First-principles data

At the PBEsol ΔSCF on r2SCAN+rVV10 geometries level, an Al atom (bonded to 3 Cl, and to F of the surface) of intact adsorbed AlCl3 on amorphous Al2O3 with a surface fluorine density of 7.2 nm⁻² (surface coverage 0.90 nm⁻²) (remark: not checked against measurements; one small patch, and a learned potential made the glass; the surface is metastable, as it has a lower form; a bond of the surface opens) shows a core-level Al 2p3/2 binding-energy shift (relative to Al bonded to 3 Cl in gaseous AlCl3) of -0.98 eV.